Task: estimate the r2SCAN result for RhFr3F6 [Fm-3m, cubic].
Answer: nearest neighbours (Rh–F) 1.99 Å and nearest neighbours (Fr–F) 2.84 Å

Q: What does r²SCAN+rVV10 give for ordered Cs0.5K1.5O [Pn-3m, cubic]?
A: The nearest neighbours (Cs–O) is 2.84 Å and the nearest neighbours (K–O) is 2.84 Å.

Task: estimate the r2SCAN result for Pt4Pd3V [C2/m, monoclinic].
Answer: nearest neighbours (Pd–Pt) 2.69 Å, nearest neighbours (V–Pd) 2.70 Å and nearest neighbours (V–Pt) 2.73 Å

Q: What does r2SCAN give for RhMg8 [I4/mmm, tetragonal]?
A: The nearest neighbours (Mg–Rh) is 2.77 Å and the nearest neighbours (Mg–Mg) is 2.96 Å.

Q: What does r2SCAN give for PaAlGeO6 [P-31c, trigonal]?
A: The nearest neighbours (Ge–O) is 1.89 Å, the nearest neighbours (Al–O) is 1.90 Å and the nearest neighbours (Pa–O) is 2.20 Å.

Q: What does r2SCAN give for Sn3Ir2Ti3 [P-62m, hexagonal]?
A: The nearest neighbours (Ti–Ir) is 2.75 Å and the nearest neighbours (Ir–Sn) is 2.81 Å.

Task: estimate the r²SCAN+U+rVV10 result for NiPd(NH3)4(C2O4)2·4H2O [I222].
Answer: nearest neighbours (H–O) 0.98 Å, nearest neighbours (N–H) 1.02 Å, nearest neighbours (C–O) 1.24 Å, nearest neighbours (Ni–O) 2.01 Å and nearest neighbours (N–Pd) 2.05 Å

Task: estimate the r²SCAN+rVV10 result for BiAt [C2/m, monoclinic].
Answer: nearest neighbours (Bi–Bi) 3.04 Å and nearest neighbours (Bi–At) 3.19 Å

Q: What does r2SCAN give for SrCaSi3 [Cmcm]?
A: The nearest neighbours (Si–Si) is 2.34 Å, the nearest neighbours (Ca–Si) is 3.05 Å and the nearest neighbours (Sr–Si) is 3.29 Å.

Q: What does r²SCAN+rVV10 give for PtLa5Te2 [Pbam, orthorhombic]?
A: The nearest neighbours (La–Pt) is 2.87 Å and the nearest neighbours (La–Te) is 3.30 Å.

Task: estimate the r2SCAN result for Pd8SiP2 [C2/m, monoclinic].
Answer: nearest neighbours (Pd–P) 2.28 Å and nearest neighbours (Pd–Si) 2.46 Å

Task: estimate the r2SCAN result for Cd2K3Cl2F5 [I4/mmm, tetragonal].
Answer: nearest neighbours (Cd–F) 2.19 Å, nearest neighbours (Cd–Cl) 2.55 Å and nearest neighbours (K–F) 2.98 Å

Task: estimate the r²SCAN+rVV10 result for ScRb2CsI6 [R3, rhombohedral].
Answer: nearest neighbours (Sc–I) 2.90 Å, nearest neighbours (Rb–I) 3.59 Å and nearest neighbours (Cs–I) 3.64 Å

Task: estimate the r2SCAN result for TiP2 [I4/mcm, tetragonal].
Answer: nearest neighbours (P–P) 2.16 Å and nearest neighbours (Ti–P) 2.60 Å

Q: What does r2SCAN give for Ir6FeMn [P4/mmm, tetragonal]?
A: The nearest neighbours (Fe–Ir) is 2.69 Å, the nearest neighbours (Ir–Ir) is 2.69 Å and the nearest neighbours (Mn–Ir) is 2.70 Å.

Q: What does r2SCAN give for Ta2CP [P63/mmc, hexagonal]?
A: The nearest neighbours (Ta–C) is 2.22 Å and the nearest neighbours (Ta–P) is 2.57 Å.

Q: What does r²SCAN+rVV10 give for C2H7AgN6O [P21/c, monoclinic]?
A: The nearest neighbours (O–H) is 0.97 Å, the nearest neighbours (N–H) is 1.02 Å, the nearest neighbours (C–H) is 1.09 Å, the nearest neighbours (N–N) is 1.29 Å, the nearest neighbours (C–N) is 1.34 Å and the nearest neighbours (Ag–N) is 2.11 Å.

Task: estimate the r2SCAN result for HfSm2S5 [Pnma, orthorhombic].
Answer: nearest neighbours (Hf–S) 2.53 Å and nearest neighbours (Sm–S) 2.86 Å

Task: estimate the r2SCAN result for TlPrSe2O8 [R-3, rhombohedral].
Answer: nearest neighbours (Se–O) 1.62 Å, nearest neighbours (Pr–O) 2.40 Å and nearest neighbours (Tl–O) 3.15 Å

Task: estimate the r²SCAN+U+rVV10 result for CrCaRb2Cl6 [I4/mmm, tetragonal].
Answer: nearest neighbours (Cr–Cl) 2.40 Å, nearest neighbours (Ca–Cl) 2.65 Å and nearest neighbours (Rb–Cl) 3.59 Å

Q: What does r2SCAN give for Y2Co5Ni5 [Pmmm]?
A: The nearest neighbours (Co–Co) is 2.34 Å, the nearest neighbours (Co–Ni) is 2.38 Å, the nearest neighbours (Ni–Ni) is 2.43 Å and the nearest neighbours (Y–Co) is 2.81 Å.

Q: What does r²SCAN+U give for BiCe3O4Cl4 [Pmm2, orthorhombic]?
A: The nearest neighbours (Bi–O) is 2.25 Å, the nearest neighbours (Ce–O) is 2.36 Å and the nearest neighbours (Ce–Cl) is 3.09 Å.

Task: estimate the r2SCAN result for Au4Tl2S3 [Pmmn, orthorhombic].
Answer: nearest neighbours (Au–S) 2.32 Å and nearest neighbours (Tl–S) 2.96 Å

Task: estimate the r2SCAN result for Cr2Mn4Zn3N3 [C2/c].
Answer: nearest neighbours (Cr–N) 2.00 Å, nearest neighbours (Mn–N) 2.03 Å and nearest neighbours (Mn–Zn) 2.71 Å